{"compound": "ordered Sn0.5Ge0.5S", "space_group": "No. 26", "system": "freestanding sheet, 4-layer-thick film", "method": "rev-vdW-DF2", "calculated smallest direct gap [eV]": 0.671}
{"compound": "ZrTi3N4Cl4", "space_group": "No. 35", "method": "PBE+D3(BJ)", "calculated smallest direct gap [eV]": 0.821}
{"compound": "HgZn2S2Se", "space_group": "No. 44", "method": "PBE+D4", "calculated smallest direct gap [eV]": 0.617}
{"compound": "K2Pb2Si2O7", "space_group": "P-3", "system": "(10-10) surface, 9.9 Å film", "method": "HSE06+D3(BJ)", "calculated smallest direct gap [eV]": 4.367}
{"compound": "rock-salt NaF(001)", "space_group": "No. 225", "system": "11.4 Å thick film", "method": "HSE06@PBE", "calculated smallest direct gap [eV]": 7.794, "measured": "bulk NaF (Fm-3m): band gap 11.9 eV"}
{"compound": "LaYGeI2", "space_group": "R3m", "system": "sheet, 2 layers", "method": "HSE", "remark": "doubtful: the run may have ended in a false, metastable or unconverged electronic or spin state", "calculated smallest direct gap [eV]": 0.502}
{"compound": "3R-MoS2", "space_group": "No. 160", "system": "freestanding sheet, 3-layer-thick film", "method": "non-SCC DFTB+LJ (tight binding)", "calculated smallest direct gap [eV]": 2.199}
{"compound": "Sn3MgO4", "space_group": "No. 38", "system": "freestanding sheet, 2-layer-thick film", "method": "vdW-DF", "calculated smallest direct gap [eV]": 1.953}